Calculated properties

[rev-vdW-DF2] solid Cu4(hmds)4, molecular crystal, space group P2/c, 2 formula units per primitive cell: mean Cu-N bond length = 1.915 Å, mean bridged Cu-Cu distance = 2.644 Å, shortest intermolecular H-H contact = 2.18 Å, shortest intermolecular C-C contact = 3.44 Å, shortest intermolecular C-H contact = 2.94 Å
[rev-vdW-DF2] solid Cu3(C5ClF6N2)3 (C5ClF6N2 has SMILES FC(F)(F)c1n[n-]c(C(F)(F)F)c1Cl), molecular crystal in P-1 with Z = 2 in the primitive cell, ordered approximant of a disordered structure: mean Cu-N bond length = 1.856 Å, shortest intermolecular F-C contact = 2.96 Å, shortest intermolecular Cl-Cl contact = 3.39 Å, shortest intermolecular F-F contact = 2.76 Å, shortest intermolecular Cu-F contact = 3.07 Å
[rev-vdW-DF2] solid Cu2(C10H17N2)2 (C10H17N2 has SMILES CC1(C)CC2CC(C)(C)[N-]C2=N1), molecular crystal, space group Pbca, 4 formula units per primitive cell: mean Cu-N bond length = 1.854 Å, mean bridged Cu-Cu distance = 2.744 Å, shortest intermolecular C-H contact = 2.81 Å, shortest intermolecular H-H contact = 2.26 Å, shortest intermolecular N-H contact = 2.73 Å, shortest intermolecular Cu-C contact = 3.74 Å
[rev-vdW-DF2] solid Cu(C9H15N2)2 (C9H15N2 has SMILES CCN=C(C)C=C1CCC[N-]1), 2 formula units per primitive cell of the C2/c molecular crystal: mean Cu-N bond length = 1.964 Å, shortest intermolecular C-H contact = 2.64 Å, shortest intermolecular N-H contact = 2.72 Å, shortest intermolecular H-H contact = 2.28 Å, shortest intermolecular Cu-C contact = 3.98 Å
[rev-vdW-DF2] solid Cu(C5H2F7N2)2 (C5H2F7N2 has SMILES N=C(C(F)=C([NH-])C(F)(F)F)C(F)(F)F), 4 formula units per primitive cell of the P-1 molecular crystal: mean Cu-N bond length = 1.949 Å, shortest intermolecular F-H contact = 2.14 Å, shortest intermolecular F-C contact = 2.98 Å, shortest intermolecular F-F contact = 2.73 Å, shortest intermolecular Cu-F contact = 3.12 Å
[rev-vdW-DF2] solid Cu(C7H11N2)(C6H12) (C7H11N2 has SMILES CC([NH-])=CC1=NCCC1, C6H12 has SMILES C=CC(C)(C)C), crystal type: molecular, space group: P212121, formula units per primitive cell: 4: mean Cu-N bond length = 1.909 Å, mean Cu-C bond length = 1.993 Å, shortest intermolecular C-H contact = 2.73 Å, shortest intermolecular H-H contact = 2.24 Å, shortest intermolecular N-H contact = 2.75 Å, shortest intermolecular Cu-C contact = 3.67 Å
[rev-vdW-DF2] solid Cu2(C10H19N2)2 (C10H19N2 has SMILES CC(C)(C)N=C1CCC(C)(C)[N-]1), molecular crystal, space group P21/c, 2 formula units per primitive cell: mean Cu-N bond length = 1.876 Å, mean bridged Cu-Cu distance = 2.462 Å, shortest intermolecular H-H contact = 2.21 Å, shortest intermolecular C-H contact = 2.79 Å, shortest intermolecular N-H contact = 2.89 Å, shortest intermolecular Cu-C contact = 3.81 Å